Calculated properties

Task: estimate the DFT (PBEsol) result for C₃Si₂Ta (No. 156) (uniaxially strained by -1% along [0001]).
Answer: calculated band-gap energy 0.00 eV

Task: estimate the optB86b-vdW result for In4S3 (R-3m).
Answer: calculated band-gap energy 0.00 eV